Simulation summary

Formula	System	Method	Remark	Mean tilt of the tails from the surface normal [degrees]
bare tetragonal SrTiO3(001), SrO-ended	ordered monolayer of the thiol C4H10S (R-SH → RS* + H*, R = butyl, H* on a surface anion), 4.95 molecules/nm², 3 per cell	rev-vdW-DF2	this kind of calculation missed its lab check; such tilts were far too large; protons moved, so the layer isn't quite the equation's product	21.3
Ta(110) (clean surface)	ordered monolayer of the phosphonic acid C6H7O3P (R-PO(OH)2 → RPO3H* + ½ H2, R = phenyl), 3.72 molecules/nm², 2 per cell	rev-vdW-DF2	this kind of calculation missed its lab check; such tilts were far too large; a ring has leant over, and binds through its carbons	71
bare TiO₂(110) in the rutile structure	ordered monolayer of the phosphonic acid C11H23O3P (R-PO(OH)2 → RPO3H* + H*, R = undec-10-enyl, H* on a surface anion), 3.49 molecules/nm², 2 per cell	rev-vdW-DF2	this kind of calculation missed its lab check; sensitive to the slab's thickness; such tilts were far too large; protons moved, so the layer isn't quite the equation's product	52
bare rutile SnO2(110)	ordered monolayer of the thiol C11H25NS (R-SH → RS* + H*, R = 11-aminoundecyl, H* on a surface anion), 4.66 molecules per nm², 2 per cell	rev-vdW-DF2	this kind of calculation missed its lab check; sensitive to the slab's thickness; such tilts were far too large	30.5
Ag(111) (clean surface)	ordered monolayer of the carboxylic acid C7H6O2 (R-COOH → RCOO* + ½ H2, R = phenyl), 4.63 molecules/nm², 2 per cell	rev-vdW-DF2	this kind of calculation missed its lab check; such tilts were far too large	12
bare Rh(111)	ordered monolayer of the sulfonic acid C6H6O3S (R-SO3H → RSO3* + ½ H2, R = phenyl), 4.02 molecules per nm², 2 per cell	rev-vdW-DF2	this kind of calculation missed its lab check; such tilts were far too large	1
bare Re(0001)	ordered monolayer of the thiol C18H38S (R-SH → RS* + ½ H2, R = octadecyl), 4.36 molecules per nm², 2 per cell	rev-vdW-DF2	this kind of calculation missed its lab check; such tilts were far too large	41
β-Si₃N₄(0001) with OH at 6.0 × 10¹⁴ cm⁻² and NH at 6.0 × 10¹⁴ cm⁻²	ordered monolayer of the silanetriol C6H3F5O3Si (O-H* + R-Si(OH)3 → O-Si(OH)2R* + H2O, R = pentafluorophenyl), 4 molecules/nm², 2 per cell	rev-vdW-DF2	this kind of calculation missed its lab check; such tilts were far too large; the silanes aren't cross-linked	28
pristine (110) face of RuAl	ordered monolayer of the alkyne C8H6 (R-C≡CH → RCC* + ½ H2, R = phenyl), 3.99 molecules/nm², 2 per cell	rev-vdW-DF2	this kind of calculation missed its lab check; r2SCAN+rVV10's magnetism here may be an artefact; such tilts were far too large	20
H/Si(110) (1 ML, on-top sites)	ordered monolayer of the alkene C14H28 (Si-H* + R-CH=CH2 → Si-CH2CH2R*, R = dodecyl), 3.19 molecules/nm², 2 per cell	rev-vdW-DF2	this kind of calculation missed its lab check; such tilts were far too large	55.5
bare ZrN(100)	ordered monolayer of the thiol C10H5F17S (R-SH → RS* + ½ H2, R = 1H,1H,2H,2H-perfluorodecyl), 3.82 molecules per nm², 2 per cell	rev-vdW-DF2	this kind of calculation missed its lab check; such tilts were far too large	19
bare CoSi2(111), ending in a Si-Co-Si trilayer	ordered monolayer of the carboxylic acid C9H18O2 (R-COOH → RCOO* + ½ H2, R = octyl), 4.1 molecules/nm², 2 per cell	rev-vdW-DF2	this kind of calculation missed its lab check; such tilts were far too large	41